TASK predicts that the (001) pyrite-type SiN₂ surface (6.7 Å film) has a conduction band minimum below the vacuum level of 1.19 eV.
BEEF-vdW gives the (010) monoclinic Sn₂Te₅ surface (C2/m, no. 12) (10.7 Å film) a conduction band minimum below the vacuum level of 4.31 eV.
HSE03 predicts that the (112̄0) rhombohedral AgInSe₂ surface (R3m, no. 160) (6.5 Å film) (remark: doubtful: this k-mesh is coarse for a metal) has a conduction band minimum below the vacuum level of 4.48 eV.
HSE06 hybrid DFT predicts that the (100) orthorhombic FrAuSe surface (Cmcm, no. 63) (10.9 Å film) has a conduction band minimum below the vacuum level of 2.17 eV.
r2SCAN meta-GGA predicts that the (11-20) surface of GaAl3PSb3 (R3m) (8.5 Å film) has a conduction band minimum below the vacuum level of 4.06 eV.
HSE06 hybrid DFT gives the (100) monoclinic InPS₂Se₂ surface (C2, no. 5) (14.7 Å film) a conduction band minimum below the vacuum level of 4.03 eV.
HISS predicts that the (100) surface of MgHg2Te3 (Cmc21) (6.9 Å film) has a conduction band minimum below the vacuum level of 3.53 eV.
HSE06 hybrid DFT gives the (112̄0) rhombohedral BaSrSbI surface (R3m, no. 160) (9.8 Å film) a conduction band minimum below the vacuum level of 2.16 eV.
r2SCAN meta-GGA gives the (010) surface of Pb2SnS3 (Pmmn) (6.2 Å film) a conduction band minimum below the vacuum level of 3.46 eV.
DFT (PBEsol) predicts that a (100)-oriented slab of Ba₂Cu₂O₃ (about 13 Å thick (on the ordered crystal's own axes)) has a conduction band minimum below the vacuum level of 1.72 eV.
HISS gives the (010) monoclinic Pb₆S₂SeTe₃ surface (C2/m, no. 12) (19.7 Å film) a conduction band minimum below the vacuum level of 3.94 eV.
WC gives the (010) monoclinic Ag₂HgGeS₃Te surface (Cm, no. 8) (12.0 Å film) a conduction band minimum below the vacuum level of 4.70 eV.